{"formula": "α-cristobalite SiO2(101) with 4.9 single silanols per nm²", "case": "band of the rock of SiH3 bonded to O (2 modes per cell) at the reacting site after the step O-H* + SiH3(NiPr2) → O-SiH3* + HNiPr2, 1.6 nm² cell", "xc": "rev-vdW-DF2", "remark": "not checked against measurements; another conformer than in r2SCAN+rVV10; the product may have lower forms; less sure, as it couples to atoms that were held", "absolute IR intensity A per cell (E-field perpendicular to the surface) [km/mol]": 0.4}